{"compound": "CoCu₂Ga₄", "space_group": "P4/mmm, tetragonal", "method": "LDA", "net magnetization [Bohr magnetons per atom]": 0.00}
{"compound": "K2Li2(SeO3)(SeO4)", "space_group": "P1", "method": "r²SCAN", "net magnetization [Bohr magnetons per atom]": 0.00}
{"compound": "FeIr₃", "space_group": "P4/mmm, tetragonal", "method": "r²SCAN", "net magnetization [Bohr magnetons per atom]": 0.00}
{"compound": "Ba₆N₃H₂I", "space_group": "P-3m1, trigonal", "method": "r²SCAN+rVV10", "net magnetization [Bohr magnetons per atom]": 0.00}